## (2×1)-reconstructed Si$_{0.5}$Ge$_{0.5}$(100) surface with each dimer atom terminated by one chlorine atom, etch step H(g) → H (on the site's neighbour Si), with the surface's Si-Si parted (the first reaction of H• near the Ge-Si back bond of (*Ge)(*Si)(*SiCl)GeCl), near the site: one Si that starts bonded to Si at 2.35, Si at 2.37, Si at 2.38 and Ge at 2.41 Å, 1.22 nm² cell
r²SCAN+rVV10 results
remark: one random arrangement of the alloy
zero-point correction to the adsorption energy before reaction: 0.03 eV
zero-point correction to the reaction energy (from the separated reactants to the product): 0.19 eV